{"compound": "(-111) facet of HfF4", "system": "reaction HfH2* + F* + H2(g) → HfH3* + HF(g) at a top Hf atom (originally bonded to 6 F), 1.78 nm² surface cell", "method": "rev-vdW-DF2//r2SCAN+rVV10", "remark": "not checked against measurements", "reaction energy of the ligand's uptake [eV]": 1.92}